Hf8Rh2AgAu (I4/mmm), -1% biaxial strain in the (110) plane by HSE06 => calculated band gap 0.00 eV